Computed values

We ran harmonic transition-state theory on optB88-vdW//rev-vdW-DF2 on the reaction CH3* → CH2* + H* on Si-terminated C54-TiSi2(111) precovered with 10.3 CH3 per nm² (surface cell area 1.36 nm²) (remark: the same calculation in rev-vdW-DF2 missed its lab check on clean surfaces' barriers; the surface itself rearranges; the layer rearranges into a lower form than its reference; the layer has a lower arrangement that the search missed; counts from the reactant's rearranged layer; may include a further rebuilding of the surface) and found that its log10(kf/s⁻¹) at 200 °C is 4.0, its log10(kf/s⁻¹) at 300 °C is 5.6 and its log10(kf/s⁻¹) at 400 °C is 6.7.

When the reaction Ru(C6H6)(chd)* → Ru(C6H6)* + chd* on Al-terminated RuAl(100) precovered with 1.9 CH3CH(CH2)CH3 per nm² (1.61 nm² cell, chd: 1,3-cyclohexadiene) is calculated with harmonic transition-state theory on optB88-vdW//rev-vdW-DF2 (remark: the same calculation in rev-vdW-DF2 missed its lab check on clean surfaces' barriers; no saddle, and the path may rise further; may be too fast, as any rise to the separated fragments isn't counted), the log10(kf/s⁻¹) at 200 °C is -16.7, the log10(kf/s⁻¹) at 300 °C is -11.6, the log10(kf/s⁻¹) at 400 °C is -8.0 and the log₁₀ of the reaction probability per gas-surface collision at 300 °C, without blocking by the layer is -21.2.

We ran harmonic transition-state theory on RPBE//rev-vdW-DF2 on the RhCl(CO)2* → Rh(CO)2* + Cl* elementary reaction on Si-terminated MnP-type RhSi ((011) facet, axes b < a < c) with an Rh precoverage of 20.2 per nm² (surface cell area 1.58 nm²) (remark: the surface itself rearranges; an adsorbed state may be short-lived; it may split as it lands; may be too fast, as any rise to the separated fragments isn't counted) and found that its log10(kf/s⁻¹) at 200 °C is 9.6, its log10(kf/s⁻¹) at 300 °C is 10.0 and its log10(kf/s⁻¹) at 400 °C is 10.3.

When the reaction CH3C(C)NCCHN* → CH3C(C)NC* + HCN* on Al/Co-terminated CoAl(110) precovered with 2.2 I per nm² (0.91 nm² cell) is calculated with harmonic transition-state theory on r2SCAN+rVV10//rev-vdW-DF2 (remark: the same calculation in rev-vdW-DF2 missed its lab check on clean surfaces' barriers; the barrier may be too high, as the path starts above the reactants' lowest state; the energy of spin polarization is rev-vdW-DF2's; the program warned about an electronic state; the slab's lower magnetic state isn't used), the log10(kf/s⁻¹) at 200 °C is -1.3, the log10(kf/s⁻¹) at 300 °C is 1.5 and the log10(kf/s⁻¹) at 400 °C is 3.4.

When the reaction Ir(hfac)(CO)2* → Ir(CO)2* + hfac* on Ir(211) precovered with 7.7 NH per nm² (1.82 nm² cell, hfac: hexafluoroacetylacetonate) is calculated with harmonic transition-state theory on optB88-vdW//rev-vdW-DF2 (remark: the same calculation in rev-vdW-DF2 missed its lab check on clean surfaces' barriers; an adsorbed state may be short-lived; it may split as it lands; the barrier may be far too high, as the path may not begin at the reactant's lowest pose; DFT didn't follow the whole path; may be too fast, as any rise to the separated fragments isn't counted), the log10(kf/s⁻¹) at 200 °C is 7.8, the log10(kf/s⁻¹) at 300 °C is 8.9 and the log10(kf/s⁻¹) at 400 °C is 9.6.

We ran harmonic transition-state theory on r2SCAN+rVV10//rev-vdW-DF2 on the reaction RhCl(CO)2* + O* → RhCl(CO)* + CO2* on Rh(111) precovered with 9.9 O per nm² (1.01 nm² cell) (remark: the same calculation in rev-vdW-DF2 missed its lab check on clean surfaces' barriers; the layer rearranges into a higher form than its reference, and a lower one may exist; the search may have missed a lower arrangement of the layer; the barrier may be too low, as DFT didn't follow the whole path; DFT didn't follow the whole path; the slab's lower magnetic state isn't used; may be too fast, as any rise to the separated fragments isn't counted) and found that its log10 of the forward rate constant in s⁻¹ at 200 °C, per site at unit coverages is -2.1, its log10 of the forward rate constant in s⁻¹ at 300 °C, per site at unit coverages is 0.5 and its log10 of the forward rate constant in s⁻¹ at 400 °C, per site at unit coverages is 2.4.

When the reaction CH3CH2OH* → CH2CH2OH* + H* on Mo(110) precovered with 2.3 (EtCp) per nm² (1.75 nm² cell) is calculated with harmonic transition-state theory on r2SCAN+rVV10//rev-vdW-DF2 (remark: the same calculation in rev-vdW-DF2 missed its lab check on clean surfaces' barriers), the log10(kf/s⁻¹) at 200 °C is 4.8, the log10(kf/s⁻¹) at 300 °C is 5.9, the log10(kf/s⁻¹) at 400 °C is 6.7, the 300 °C reverse rate constant per site at unit coverages, log10(k/s⁻¹) is 2.7 and the log₁₀ of the reaction probability per gas-surface collision at 300 °C, without blocking by the layer is -5.5.

We ran harmonic transition-state theory on optB88-vdW//rev-vdW-DF2 on the reaction Ru(dmpd)2* → Ru(dmpd)* + dmpd* on Ru(0001) precovered with 7.5 O per nm² (1.59 nm² cell, dmpd: 2,4-dimethylpentadienyl) (remark: the same calculation in rev-vdW-DF2 missed its lab check on clean surfaces' barriers; the barrier may be far too high, as the path may not begin at the reactant's lowest pose; DFT didn't follow the whole path; the saddle is mainly another motion than the bond's breaking; may be too fast, as any rise to the separated fragments isn't counted) and found that its log10(kf/s⁻¹) at 200 °C is 4.3, its log10(kf/s⁻¹) at 300 °C is 5.9 and its log10(kf/s⁻¹) at 400 °C is 7.0.

When the reaction AlH(N(CH3)2)2* → Al(N(CH3)2)2* + H* on Al-terminated D023-ZrAl3(110) is calculated with harmonic transition-state theory on rev-vdW-DF2 (remark: this method missed its lab check on barriers), the log10(kf/s⁻¹) at 200 °C is 10.0, the log10(kf/s⁻¹) at 300 °C is 10.6, the log10(kf/s⁻¹) at 400 °C is 11.1, the 300 °C reverse rate constant per site at unit coverages, log10(k/s⁻¹) is 11.5 and the log10 of the reactive sticking coefficient at 300 °C is 0.0.

We ran harmonic transition-state theory on optB88-vdW//rev-vdW-DF2 on the reaction BH2N(C(CH3)(NCH3))(CH3)* → Me-amd* + BH2* on Cu(111) (Me-amd: N,N'-dimethylacetamidinate) (remark: the same calculation in rev-vdW-DF2 missed its lab check on barriers; a lower, chelated state may have been missed) and found that its log10(kf/s⁻¹) at 200 °C is 2.3, its log10(kf/s⁻¹) at 300 °C is 4.3 and its log10(kf/s⁻¹) at 400 °C is 5.7.

When AlCl3* dissociation to AlCl2* + Cl* on the (110) face of Al-terminated Al3Ta carrying 3.6 N(CH3)2 per nm² (surface cell area 1.4 nm²) is calculated with harmonic transition-state theory on rev-vdW-DF2 (remark: this method missed its lab check on clean surfaces' barriers; no saddle, and the path may rise further; may be too fast, as any rise to the separated fragments isn't counted), the log10(kf/s⁻¹) at 200 °C is 3.0, the log10(kf/s⁻¹) at 300 °C is 4.7, the log10(kf/s⁻¹) at 400 °C is 5.8 and the log₁₀ of the reaction probability per gas-surface collision at 300 °C, without blocking by the layer is 0.0.

We ran harmonic transition-state theory on optB88-vdW//rev-vdW-DF2 on the reaction cyclo[C(O)CH2CH2CCHCH2CH2CH]* → cyclo[C(O)CCH2CH2CHCCH2CH2]* + H* on Pt(111) (remark: the same calculation in rev-vdW-DF2 missed its lab check on barriers) and found that its log10(kf/s⁻¹) at 200 °C is 7.5, its log10(kf/s⁻¹) at 300 °C is 8.4, its log10(kf/s⁻¹) at 400 °C is 9.1 and its 300 °C reverse rate constant per site at unit coverages, log10(k/s⁻¹) is 7.5.

We ran harmonic transition-state theory on optB88-vdW//rev-vdW-DF2 on hydrogen transfer from cyclo[CH2CH2CH2CH2CHCH]* to the Si-terminated hexagonal-phase MoSi2(10-11) surface, giving cyclo[CH2CH2CH2CHCHCH]* + H* (remark: the same calculation in rev-vdW-DF2 missed its lab check on barriers) and found that its log10(kf/s⁻¹) at 200 °C is -1.3, its log10(kf/s⁻¹) at 300 °C is 1.2, its log10(kf/s⁻¹) at 400 °C is 3.0, its 300 °C reverse rate constant per site at unit coverages, log10(k/s⁻¹) is 3.4 and its log10 of the reactive sticking coefficient at 300 °C is -5.1.

We ran harmonic transition-state theory on RPBE//rev-vdW-DF2 on the decomposition of surface-bound SiBr2I2 to surface-bound SiBr2I and I on Si-terminated ZrSi2(021) (c < a < b) (remark: the reactant is unbound in this method, so this means little) and found that its log10(kf/s⁻¹) at 200 °C is 12.0, its log10(kf/s⁻¹) at 300 °C is 12.0 and its log10(kf/s⁻¹) at 400 °C is 12.1.

When the reaction NbF5* + H* → NbF4* + HF* on Si-terminated NbSi2(10-12) precovered with 9.8 H per nm² (surface cell area 1.53 nm²) is calculated with harmonic transition-state theory on optB88-vdW//rev-vdW-DF2 (remark: the same calculation in rev-vdW-DF2 missed its lab check on clean surfaces' barriers; it may split as it lands; the surface itself rearranges; the layer rearranges into a higher form than its reference, and a lower one may exist; the barrier may be too low, as DFT didn't follow the whole path; DFT didn't follow the whole path; may be too fast, as any rise to the separated fragments isn't counted), the log10 of the forward rate constant in s⁻¹ at 200 °C, per site at unit coverages is -6.1, the log10 of the forward rate constant in s⁻¹ at 300 °C, per site at unit coverages is -2.7 and the log10 of the forward rate constant in s⁻¹ at 400 °C, per site at unit coverages is -0.3.

When the reaction of adsorbed HI with adsorbed O to give adsorbed OH and adsorbed I on the (0001) surface of Ti5Si3 terminated by both Si and Ti is calculated with harmonic transition-state theory on optB88-vdW//rev-vdW-DF2 (remark: the same calculation in rev-vdW-DF2 missed its lab check on barriers; the program warned about an electronic state; an adsorbed atom has sunk below the surface; the barrier may be far too high, as the path may not begin at the reactant's lowest pose), the log10 of the forward rate constant in s⁻¹ at 200 °C, per site at unit coverages is 5.1, the log10 of the forward rate constant in s⁻¹ at 300 °C, per site at unit coverages is 6.5 and the log10 of the forward rate constant in s⁻¹ at 400 °C, per site at unit coverages is 7.5.

We ran harmonic transition-state theory on r2SCAN+rVV10//rev-vdW-DF2 on the reaction SiH3SiH2* → SiH3* + SiH2* on Ni/Si-terminated NiSi(010) (axes b < a < c) (remark: the same calculation in rev-vdW-DF2 missed its lab check on barriers; further bonds break past the saddle) and found that its log10(kf/s⁻¹) at 200 °C is 9.6, its log10(kf/s⁻¹) at 300 °C is 10.2 and its log10(kf/s⁻¹) at 400 °C is 10.6.

When the reaction AlH(Me-amd)* → Al(Me-amd)* + H* on Ni(111) (Me-amd: N,N'-dimethylacetamidinate) is calculated with harmonic transition-state theory on optB88-vdW//rev-vdW-DF2 (remark: the same calculation in rev-vdW-DF2 missed its lab check on barriers; no saddle, as the path falls straight to the products), the log10(kf/s⁻¹) at 200 °C is 12.0, the log10(kf/s⁻¹) at 300 °C is 12.4, the log10(kf/s⁻¹) at 400 °C is 12.7 and the 300 °C reverse rate constant per site at unit coverages, log10(k/s⁻¹) is 3.9.

When the reaction Cu(hfac)(cod)* → Cu(hfac)* + cod* on Al-terminated θ-CuAl2(001) precovered with 1.6 hfac per nm² (1.83 nm² cell, cod: 1,5-cyclooctadiene, hfac: hexafluoroacetylacetonate) is calculated with harmonic transition-state theory on RPBE//rev-vdW-DF2 (remark: the surface itself rearranges; the layer rearranges into a higher form than its reference, and a lower one may exist; an adsorbed state may be short-lived; it may split as it lands; the barrier may be far too high, as the path may not begin at the reactant's lowest pose; may be too fast, as any rise to the separated fragments isn't counted; further bonds break past the saddle; the reactant is unbound in this method, so this means little), the log10(kf/s⁻¹) at 200 °C is 0.8, the log10(kf/s⁻¹) at 300 °C is 3.1 and the log10(kf/s⁻¹) at 400 °C is 4.7.

When the reaction NiCpN* → NiN* + (Cp)* on Al-terminated NiAl(100) is calculated with harmonic transition-state theory on RPBE//rev-vdW-DF2 (remark: no saddle, and the path may rise further), the log10(kf/s⁻¹) at 200 °C is 10.6, the log10(kf/s⁻¹) at 300 °C is 11.0, the log10(kf/s⁻¹) at 400 °C is 11.3 and the 300 °C reverse rate constant per site at unit coverages, log10(k/s⁻¹) is 6.8.

When SiH3CH3* dissociation to SiH2CH3* + H* on the (111) face of Si-terminated NiSi2 carrying 5.2 CH2CHCH2 per nm² (surface cell area 1.15 nm²) is calculated with harmonic transition-state theory on r2SCAN+rVV10//rev-vdW-DF2 (remark: the same calculation in rev-vdW-DF2 missed its lab check on clean surfaces' barriers; the surface itself rearranges; the layer has a lower arrangement that the search missed; the search may have missed a lower arrangement of the layer), the log10(kf/s⁻¹) at 200 °C is -1.1, the log10(kf/s⁻¹) at 300 °C is 1.0, the log10(kf/s⁻¹) at 400 °C is 2.4 and the 300 °C reverse rate constant per site at unit coverages, log10(k/s⁻¹) is -2.7.

When the reaction Ni(tmeda)Cl* + AlH3Cl* → NiH(tmeda)Cl* + AlH2Cl* on Al-terminated Ni2Al3(10-11) (tmeda: tetramethylethylenediamine) is calculated with harmonic transition-state theory on rev-vdW-DF2 (remark: this method missed its lab check on barriers; the barrier may be far too high, as the path may not begin at the reactant's lowest pose; only an estimate, as no saddle converged), the log10 of the forward rate constant in s⁻¹ at 200 °C, per site at unit coverages is 7.2, the log10 of the forward rate constant in s⁻¹ at 300 °C, per site at unit coverages is 8.2, the log10 of the forward rate constant in s⁻¹ at 400 °C, per site at unit coverages is 9.0 and the 300 °C reverse rate constant per site at unit coverages, log10(k/s⁻¹) is 7.5.

We ran harmonic transition-state theory on optB88-vdW//rev-vdW-DF2 on the reaction HfH(Cp)* → Hf(Cp)* + H* on Hf/N-terminated HfN(100) (remark: the same calculation in rev-vdW-DF2 missed its lab check on barriers) and found that its log10(kf/s⁻¹) at 200 °C is 0.9, its log10(kf/s⁻¹) at 300 °C is 3.2, its log10(kf/s⁻¹) at 400 °C is 4.7 and its 300 °C reverse rate constant per site at unit coverages, log10(k/s⁻¹) is 9.5.

We ran harmonic transition-state theory on r2SCAN+rVV10//rev-vdW-DF2 on the reaction CNH2* → NH2* + C* on Si-terminated Mo5Si3(110) (remark: the same calculation in rev-vdW-DF2 missed its lab check on barriers) and found that its log10(kf/s⁻¹) at 200 °C is -6.3, its log10(kf/s⁻¹) at 300 °C is -3.0, its log10(kf/s⁻¹) at 400 °C is -0.6 and its 300 °C reverse rate constant per site at unit coverages, log10(k/s⁻¹) is -2.9.

We ran harmonic transition-state theory on r2SCAN+rVV10//rev-vdW-DF2 on the reaction MoBr4* + Si* → MoBr3* + SiBr* on Si-terminated Mo3Si(110) precovered with 17.7 Si per nm² (1.35 nm² cell) (remark: the same calculation in rev-vdW-DF2 missed its lab check on clean surfaces' barriers; the surface itself rearranges; the barrier may be too high, as the path starts above the reactants' lowest state; the search may have missed a lower arrangement of the layer; a lower path, on which other bonds change too, may exist; the barrier may be too low, as DFT didn't follow the whole path; DFT didn't follow the whole path) and found that its log10 of the forward rate constant in s⁻¹ at 200 °C, per site at unit coverages is 2.1, its log10 of the forward rate constant in s⁻¹ at 300 °C, per site at unit coverages is 4.0 and its log10 of the forward rate constant in s⁻¹ at 400 °C, per site at unit coverages is 5.3.